Computed values

| compound | space group | case | observed | theory | remark | workfunction [eV] |
|---|---|---|---|---|---|---|
| TaMoS<sub>4</sub> | C2/m, no. 12 | isolated sheet, 2-layer slab | - | LDA | - | 6.10 |
| WC-type niobium mononitride | - | (11-20)-oriented surface, 10.3 Å slab | NbN (phase not stated): work function = 3.92 eV | PBE | - | 4.03 |
| D022 vanadium trialuminide | I4/mmm, no. 139 | (100)-oriented surface, 3.7 Å slab | - | r2SCAN | - | 4.47 |
| Pt<sub>2</sub>NiCuAl<sub>5</sub> | P3m1, no. 156 | (11-20)-oriented surface, 8.1 Å slab | - | LDA | - | 4.77 |
| Ta<sub>2</sub>C (tantalum hemicarbide) | - | slab cut parallel to the (10-10) plane, roughly 8 Å in thickness, outermost Ta sites occupied by Nb | - | r2SCAN | - | 3.28 |
| IrNiGeSi | Pmc2<sub>1</sub>, no. 26 | (010)-oriented surface, 11.8 Å slab | - | r2SCAN | - | 4.78 |
| Al2MnCu | P4/mmm | (110) surface, 5.9 Å film | - | r2SCAN | - | 4.70 |
| TiHfCN | P4/mmm | (110) surface, 4.4 Å film | - | PBE | - | 2.83 |
| CaPd<sub>2</sub>Ge<sub>2</sub> | I4/mmm, no. 139 | (100)-oriented surface, 4.4 Å slab | - | optB88-vdW | - | 4.28 |
| MgMnGe | P4/nmm, no. 129 | (001)-oriented surface, 19.3 Å slab | - | PBE+D2 | - | 3.54 |
| NiAs-type chromium monotelluride | - | (11-20)-oriented surface, 6.0 Å slab | - | PBEsol | - | 4.31 |
| trigonal tellurium | P3<sub>2</sub>21, no. 154 | (0001)-oriented surface, 4.0 Å slab | Te (P3121): work function = 4.7 eV (contact potential) | PBE | - | 4.14 |
| galena (lead(II) sulfide) | Fm-3m, no. 225 | (110)-oriented surface, 6.4 Å slab | PbS (Fm-3m): work function = 4.8 eV | PBE | - | 4.27 |
| C54 TiSi2 | Fddd | (001) surface, 10.7 Å film | TiSi2 (Fddd): work function = 4.1 eV | PBE | - | 3.68 |
| Sb<sub>2</sub>Te<sub>3</sub> (antimony(III) telluride) | - | neutral point defect Te<sub>Sb</sub> in a sheet, supercell size: 35 atoms | - | HSE06 | doubtful | 4.41 |
| VFeCoAl | F-43m, no. 216 | (110)-oriented surface, 7.9 Å slab | - | LDA | - | 4.94 |
| MoSeTe | Pnma, no. 62 | isolated sheet, 2-layer slab | - | LDA | - | 4.75 |
| B19 WIr | - | (100)-oriented surface, 6.7 Å slab | - | r2SCAN | - | 5.14 |
| Sb | - | (10-11) film, about 11 Å thick | - | HSE06 | doubtful: this k-mesh is coarse for a metal | 4.73 |
| ordered NiSi<sub>0.5</sub>Ge<sub>0.5</sub> | Pmc2<sub>1</sub>, no. 26 | (010)-oriented surface, 11.5 Å slab | - | RPBE | - | 4.18 |
| MoSiC<sub>2</sub> | P6<sub>3</sub>mc, no. 186 | (11-20)-oriented surface, 6.1 Å slab | - | r2SCAN | - | 4.77 |
| NbAsP | - | slab cut parallel to the (100) plane, ~8 Å thick, indexed on the ordered crystal's axes, outermost As replaced by Ge | - | PBEsol | - | 4.03 |
| Co<sub>3</sub>Ni<sub>2</sub>Si<sub>10</sub> | C2/m, no. 12 | (001)-oriented surface, 8.0 Å slab | - | r2SCAN | - | 5.17 |
| AlCu | R-3m, no. 166 | (10-10)-oriented surface, 5.6 Å slab | - | AM05 | - | 4.22 |